Ru5Nb2ScB2 (space group Cmmm, orthorhombic) was studied in r²SCAN, where its volume-specific absorption cross-section σ_abs/V of a small sphere in H₂O (400–700 nm) equals 6.7 μm²/μm³ and its volume-specific absorption cross-section σ_abs/V of a small sphere in H₂O (700–1350 nm) equals 2.4 μm²/μm³.
Within r²SCAN, Pd3ZrSr2Sb4 (space group P-4m2, tetragonal) is found to have a volume-specific absorption cross-section σ_abs/V of a small sphere in H₂O (400–700 nm) of 17 μm²/μm³ and a volume-specific absorption cross-section σ_abs/V of a small sphere in H₂O (700–1350 nm) of 9.2 μm²/μm³.